Calculated properties

| compound | space group | method | remark | energy of mixing from SrF2 and HgF2 in the Fm-3m structure [meV/atom] |
|---|---|---|---|---|
| HgSrF4 | #123 | r²SCAN | doubtful: the cell and its end members may not have kept one structure | 9.779 |